DFT results

compound	symmetry	case	theory	result
Rb2LiHg3F12	R-3	-	r2SCAN shifted to the HSE06 gap	calculated onset above band gap 1.07 eV; onset of direct absorption at 10 per μm 3.51 eV; direct absorption at 589 nm 0.00 per μm; efficiency of an ideal solar cell 0.5 μm thick by direct absorption 1.5 %
La3Ir2Cu2Ge4	Immm	Ir-193 Mossbauer data	r2SCAN	quadrupole splitting (Ir) -0.86 mm/s; field gradient Vzz (Ir) -5.58 ×10²¹ V/m²; field gradient's asymmetry (Ir) 0.17